DFT results

compound, symmetry, system, method, remark, result
NiPt₈(110), No. 139, "outermost layer 3 Pt, subsurface NiPt₂", r2SCAN, -, direction-averaged surface stress (tensile positive) 2.9 N/m
AlN, -, "H migration by the interstitial mechanism, wurtzite, charge +1", HSE06, this method missed its lab check, migration energy within the (0 0 1) plane 0.94 eV
MnInF₃(010), No. 2, "outermost layer 2 F, subsurface Mn", r2SCAN+U+rVV10, -, "Mn magnetic moment (topmost sites, within atomic spheres) 4.11 μ_B"
ordered Hg₀.₅Zn₀.₅Se, No. 33, "N substituting for Se (N_Se), site 4a at 0.07 0.61 0.65", r2SCAN+rVV10 with HSE06 band edges, -, (0/−) acceptor level above the valence band 0.05 eV; (0/−) acceptor level below the conduction band 1.02 eV
Ba3Se4I2, C2/c, "(11-1) surface, ending in I over Se, from the bulk band edges", r2SCAN+rVV10, -, electron affinity (EA) 2.9 eV
B-tantalum(V) oxide, -, "S substituting for O (S_O), site 8f at 0.11 0.45 0.97", DD-RSH-CAM, further charges may be stable, (4+/0) transition level above the valence band 3.37 eV; (4+/0) transition level below the conduction band 2.33 eV; (0/−) acceptor level above the valence band 5.03 eV; (0/−) acceptor level below the conduction band 0.68 eV
caesium nitrite, No. 152, F substituting for O (F_O), DD-RSH-CAM, -, (+/0) donor level above the valence band 2.35 eV; (+/0) donor level below the conduction band 5.35 eV
SrMgGe, No. 62, "vacancy on the Sr sublattice (V_Sr), in the growth that favours it most", r2SCAN with HSE06 band edges, -, defect formation enthalpy with the Fermi energy at midgap 1.15 eV
zinc-blende Si₀.₅Ge₀.₅, No. 216, "B substituting for Ge next to P substituting for Ge (B_Ge–P_Ge), an ordered alloy", HSE06, -, binding energy for Fermi level at the valence band maximum (positive if bound) 0.27 eV; binding energy for Fermi level in the middle of the gap (positive if bound) 0.27 eV; binding energy for Fermi level at the conduction band minimum (positive if bound) 0.27 eV; binding energy for neutral defects (positive if bound) 1.36 eV
4H-carborundum, -, Al substituting for Si next to vanadium substituting for Si, HSE06, -, (0/−) acceptor level above the valence band 1.55 eV; (0/−) acceptor level below the conduction band 1.59 eV; (−/2−) double acceptor level above the valence band 2.57 eV; (−/2−) double acceptor level below the conduction band 0.57 eV
wurtzite-stannite Cu₂MgSiS₄(010), -, "outermost layer 2 S, subsurface 2 Cu, from the bulk band edges", r2SCAN, -, electron affinity (EA) 3.0 eV
rutile (titania), -, Zn substituting for Ti (Zn_Ti), r2SCAN with HSE06 band edges, -, number of unpaired electrons (q = +1) 1; number of unpaired electrons (q = 0) 0.00; number of unpaired electrons (q = -2) 0.00
Y₃Mg₃Ir₂Ag(101̄0), No. 189, "outermost layer half a plane of YMgAg, subsurface Mg", r2SCAN, -, direction-averaged surface stress (tensile positive) 1.4 N/m
Na₂Mg₂FeH₈(100), No. 55, "outermost layer 2 H, subsurface H", r2SCAN, -, occupied surface-state energy relative to the VBM 0.50 eV; direction-averaged surface stress (tensile positive) 0.1 N/m
Cd2SnSiP4, I-4, Sn vacancy, HSE06, further charges may be stable, (2+/+) double donor level above the valence band 0.81 eV; (2+/+) double donor level below the conduction band 1.14 eV; (+/0) donor level above the valence band 0.87 eV; (+/0) donor level below the conduction band 1.09 eV; (0/4−) transition level above the valence band 1.74 eV; (0/4−) transition level below the conduction band 0.21 eV
cryolite-type trisodium hexahydroaluminate(101̄), -, "outermost layer H, subsurface H, from the bulk band edges", HSE06, -, ionization energy 5.4 eV
LiYSiO₄(001), No. 14, "outermost layer half a plane of O, subsurface O, from the bulk band edges", HSE06, -, ionization energy 8.6 eV
Ga4GeSb2Te, I-42m, "(001) surface, ending in half a plane of Sb over 2 Ga, from the bulk band edges", HSE06, -, electron affinity (EA) 4.1 eV
Heusler Pd₂TiAl(110), No. 225, "outermost layer Pd₂TiAl, subsurface Pd₂TiAl", r2SCAN, -, direction-averaged surface stress (tensile positive) 2.8 N/m
Y₂Co₇(101̄1), No. 166, "outermost layer Co, subsurface Y and, on the other side, outermost layer Y, subsurface Co", r2SCAN, -, surface energy averaged over both terminations 1.71 J/m^2; mean direction-averaged surface stress (tensile positive) 2.3 N/m
In(TeO3)Cl, P21/c, "neutral Te vacancy, Te-rich", r2SCAN+rVV10, -, change in total magnetization 0.0 μ_B
GST-124(110), No. 55, "outermost layer Sb, subsurface 2 Te", r2SCAN+rVV10, -, direction-averaged surface stress (tensile positive) 0.1 N/m
X2-lutetium orthosilicate, -, "As substituting for Si (As_Si), in the growth that favours it most", r2SCAN with HSE06 band edges, -, "formation energy (charge +1, Fermi level at VBM) -2.40 eV; formation energy (charge 0, Fermi level at VBM) 2.02 eV; formation energy (charge -1, Fermi level at VBM) 5.59 eV; formation energy (charge -2, Fermi level at VBM) 11.25 eV; formation energy (charge -3, Fermi level at VBM) 16.27 eV"
Zr₂AsTe₂, No. 166, -, r2SCAN+rVV10, -, layer strain upon isolation from the bulk 0.0 %; stacking period per layer in the parent crystal 9.93 Å; shortest interatomic distance between layers 3.93 Å
La2GaN3, C2/c, "Zr on La's site, site 8f at 0.24 0.21 0.85, in equilibrium with the phases into which the crystal would decompose", r2SCAN with HSE06 band edges, further charges may be stable, "formation energy (charge +1, Fermi level at VBM) -0.13 eV; formation energy (charge 0, Fermi level at VBM) 2.34 eV; formation energy (charge -1, Fermi level at VBM) 5.27 eV"
MgCN2, R-3m, "(11-20) surface, ending in MgCN2 over MgCN2, from the bulk band edges", r2SCAN, -, electron affinity (EA) 1.2 eV
Sc₃RuZn₂(101), No. 123, "outermost layer ScZn, subsurface ScRu", r2SCAN, -, surface energy σ 1.8 J/m^2
La2Ti2SiO9, C2/m, "N on O's site, site 4i at 0.47 0 0.81", r2SCAN with HSE06 band edges, -, number of unpaired electrons (q = +3) 0.00; number of unpaired electrons (q = +2) 1; number of unpaired electrons (q = +1) 0.00; number of unpaired electrons (q = -1) 0.00
Li₅La₅Si₄N₁₂, No. 117, "Mg substituting for La (Mg_La), site 2d at 0 0.5 0.5", HSE06, further charges may be stable, (0/−) acceptor level above the valence band 0.70 eV; (0/−) acceptor level below the conduction band 2.84 eV
Zr₅Ga₃, No. 193, "neutral vacancy on the Zr sublattice (V_Zr), site 4d at 1/3 2/3 0, Zr-rich", r2SCAN, -, E_f (unrelaxed) 3.26 eV; change in total magnetization -1.6 μ_B
digallium pentatelluride(110), No. 87, "outermost layer half a plane of Te, subsurface Te and Te", r2SCAN+rVV10, -, Δz of surface Te (positive away from the slab center) -0.59 Å
MnFe6Ga, P-6m2, "(10-10) surface, ending in FeGa over 2 Fe and, on the other side, ending in MnFe over 2 Fe", r2SCAN, -, surface energy averaged over both terminations 1.83 J/m^2; mean direction-averaged surface stress (tensile positive) 1.4 N/m